Simulation summary

We ran transition-state theory on optB88-vdW//r2SCAN+rVV10 on the reaction N-H* + Ru(tmm)(CO)3 → N-Ru(CO)3(tmm·H)* (Ru(tmm)(CO)3 = tricarbonyl(trimethylenemethane)ruthenium) at a full inhibitor layer of hexafluoroacetylacetone (enol) (bound by Hhfac + NH2* → C5HO2F6* + NH3; 1.7 per nm²) on amorphous Si3N4 with 4.3 NH2 and 4.3 NH per nm² (1.16 nm² cell, gas at 10 Pa) (remark: not checked against measurements; from a constrained structure, not a true saddle; its edge-sharing tetrahedra may be unusually reactive; one patch of a glass that a learned potential made; the slab has a lower form; with estimated vibrations) and found that its base-10 logarithm of the unimolecular rate constant from the adsorbed state in s⁻¹ at 250 °C is -13.0.

When the reaction [C2H2N3]* + MoO2Cl2 → Cl* + [C2H2N3]MoO2Cl at a full inhibitor layer of 1,2,4-triazole (bound by triazole + OH* → C2H2N3* + H2O; 3.4 per nm²), less one molecule per cell, on amorphous SiO2 with 4.1 OH per nm² (1.45 nm² cell, gas at 10 Pa) is calculated with transition-state theory on rev-vdW-DF2//r2SCAN+rVV10 (remark: not checked against measurements; one patch of a glass that a learned potential made; the slab has a lower form; with estimated vibrations), the base-10 logarithm of the unimolecular rate constant from the adsorbed state in s⁻¹ at 400 °C is 4.3.